{"formula": "BaLi4Sb2", "sg": "R-3m, #166", "xc": "HSE03", "calculated band gap [eV]": 0.88}
{"formula": "PtCuAl6", "sg": "P4/mmm, #123", "case": "at a pressure of 12 GPa", "xc": "LDA (VWN)", "calculated band gap [eV]": 0.00}
{"formula": "HfCr3Al2C2", "sg": "P3m1, #156", "xc": "MS-PBEl", "calculated band gap [eV]": 0.00}
{"formula": "WTi2Al3", "sg": "Amm2, #38", "xc": "DFT-HSE06", "calculated band gap [eV]": 0.00}